DFT results

| Formula | Symmetry | Case | Method | Bulk modulus K [GPa] | experimental value |
|---|---|---|---|---|---|
| ordered Ga$_{0.5}$Al$_{0.5}$Bi | #160 | with the lattice vectors of GaAlSb$_{2}$ | PBEsol | 66 | - |
| ordered Ge$_{0.25}$Si$_{0.75}$C | #156 | with the lattice vectors of SnSi$_{3}$C$_{4}$ | GFN1-xTB (tight binding) | 179 | - |
| indium gallium nitride In$_{5}$GaN$_{6}$ | #157 | - | PET-OMat-S (machine-learned potential) | 125 | - |
| Y2Sc2AlN5 | R-3m | - | MACE-MPA-0+D3(BJ) (machine-learned potential) | 189 | - |
| AlLiN$_{4}$Si$_{2}$ | #82 | - | PET-OMAD-S+D3(BJ) (machine-learned potential) | 190 | - |
| zincblende BeSe | #216 | - | GFN1-xTB (tight binding) | 88 | bulk modulus 92.2 GPa |
| FH$_{2}$Sc | #123 | with the lattice vectors of InH$_{2}$F | PBE | 46 | - |
| AuCd | P-6m2 | - | revPBE | 85 | - |